Q: What does r²SCAN+U give for FeO₃ (I222, no. 23)?
A: The net magnetization μ_0M due to spin canting is 7.9 mT.

Task: estimate the r²SCAN+U result for LaCrO₃ (Pnma, no. 62).
Answer: net magnetization μ_0M due to spin canting 7.4 mT

Q: What does r²SCAN+U give for MnPoO₃ (Pnma, no. 62)?
A: The net magnetization μ_0M due to spin canting is 25.2 mT.

Q: What does r²SCAN+U give for Mn2FeRe2F15 (Cc)?
A: The net magnetization μ_0M due to spin canting is 36.7 mT.